Computed values

formula	symmetry	case	method	remark	result
reaction 3 Rh(CH2CHCH2)(CO)2(g) + 4 SiH3CH3(g) → Rh3Si4(s) + 13/3 CH3CHCH2(g) + 6 CO(g) + 13/2 H2(g)	-	-	RPBE//rev-vdW-DF2	this method missed its lab check, putting depositions too far uphill	ΔE_rxn (electronic) 0.20 eV; reaction free energy at 200 °C with each gas at 1 bar -6.06 eV; reaction free energy at 300 °C with each gas at 1 bar -7.24 eV; reaction free energy at 400 °C with each gas at 1 bar -8.42 eV
Ge	Fd-3m, #227	As_Ge at the (111) CTB, defect charge 0, associated charge carrier included, high-doping limit	r2SCAN (VASP)	-	defect relaxation volume away from the fault, in the bulk-like region 7.5 Å³
the gas-phase reaction VCl3(hmds) → VCl3 + hmds	-	hmds: bis(trimethylsilyl)amido	PBE0-D3(BJ)	-	V-N bond distance to the departing ligand in the reactant complex 1.784 Å; total Wiberg-Mayer bond order to the leaving ligand 1.25; relaxed force constant of the dissociating bond 367 N/m; q_Bader(LG), reactant (LG = leaving group) -0.25 e; electronic dissociation energy to unrelaxed fragments 372 kJ mol⁻¹
hydroxylated monoclinic ZrO2(-111), with 4.5 bridging OH per nm²	-	O atom (bonded to Ru; accepting an H bond from O; one of 2 alike) of intact adsorbed RuO4, coverage 0.75 per nm²	PBEsol ΔSCF on r2SCAN+rVV10 geometries	its lab check passed, but had no case like this; a bond of the surface opens; less sure, as electrons probably drifted into a level that the hole pulls down	E_B(O 1s) (adsorbate-free surface E_vac = 0, calibrated to one experimental line) 535.78 eV; E_B(O 1s) − E_B(substrate O 1s) 0.95 eV
otherwise H-covered Si(001)-2×1	-	reaction H* + Br* → HBr(g) (recombinative desorption) at neighbouring atoms of two dimers in one row (Si-H and Ge-Br), 2.36 nm² cell	rev-vdW-DF2//r2SCAN+rVV10	r2SCAN+rVV10 missed its lab check on barriers; no saddle was found	activation energy E_a 2.77 eV
bare cubic TaN(100), distorted	-	O atom (bonded to N, and to Ta of the surface) of intact adsorbed N2O, coverage 0.65 per nm²	PBEsol ΔSCF on r2SCAN+rVV10 geometries	its lab check passed, but had no case like this; the thin slab distorts; the surface is metastable, as it has a lower form; the slab is probably too thin, so it may be 0.4 eV off; at best metastable, as a reacted form is lower	O 1s core-level binding energy relative to E_F (calibrated against one experimental peak) 530.98 eV
sulfur substituted for silicon at the coincidence interface between silicon-terminated CoSi2(111) and tantalum-terminated WC-structured TaN(0001)	-	energetically preferred site, 0.86 nm² of interface per solute atom, 7:12 surface cells matched at 10.9°, mismatch strain of -2.2% and -2.2% taken up by TaN	r²SCAN	an idealized interface, with no sites tried inside the TaN	closest S-Co separation at the solute atom 2.14 Å; closest S-Ta separation at the solute atom 2.33 Å; closest S-Si separation at the solute atom 2.55 Å; Bader charge of the S solute -0.92 e; Voronoi volume of the S solute 13.4 Å³
low-density a-InGaZnO4 (ρ = 5.53 g/cm³)	-	O atom (bonded to 1 In and 3 Zn at 1.93 to 2.10 Å), defect-free, melt-quenched sample 3	HSE06 on r2SCAN geometries	such values missed their lab check; a learned potential made the glass	¹⁷O C_Q 2.00 MHz